Calculated properties

1. Hf₃Pd₂Cu in P4/mmm: r2SCAN states at Fermi level with spin-orbit coupling 0.85 per eV per atom
2. Ca₂Pd₄AgSb₃ in P4̄m2: r2SCAN states at Fermi level with spin-orbit coupling 0.46 per eV per atom
3. Pd3Au12Zn in P4/mmm: r2SCAN states at Fermi level with spin-orbit coupling 0.34 per eV per atom
4. Na2BaAg2Sb2 in R-3m: r2SCAN+rVV10 states at Fermi level with spin-orbit coupling 0.012 per eV per atom
5. CaPdSn₄ in Cmmm: r2SCAN states at Fermi level with spin-orbit coupling 0.38 per eV per atom
6. Na₃Hg₂IrO₆ in C2/m: r2SCAN states at Fermi level with spin-orbit coupling 0.06 per eV per atom
7. MgZr₄C₂Bi in P6̄m2: r2SCAN states at Fermi level with spin-orbit coupling 0.53 per eV per atom
8. Fe₃Ni₂Pt₄ in C2/m: r2SCAN states at Fermi level with spin-orbit coupling 0.60 per eV per atom, cohesive energy with spin-orbit coupling 5.09 eV/atom